Calculated properties

Q: What does r2SCAN give for Ru replacing Si at the coincidence-lattice interface between Si-terminated CoSi2(111) and Ta-terminated TaN(0001) in the WC structure (solute at its lowest-energy site, one per 0.86 nm², with TaN strained -2.2% and -2.2% to fit a 7:12 surface-cell match at 10.9° rotation) (remark: an idealized interface, with no sites tried inside the TaN)?
A: The nearest Si neighbour distance from the Ru solute is 2.37 Å, the nearest Co neighbour distance from the Ru solute is 2.71 Å, the Q_Bader(Ru solute) is -0.57 e, the Hirshfeld magnetic moment of the ruthenium solute is 0.00 Bohr magnetons and the V_Voronoi of the Ru solute is 12.6 Å3.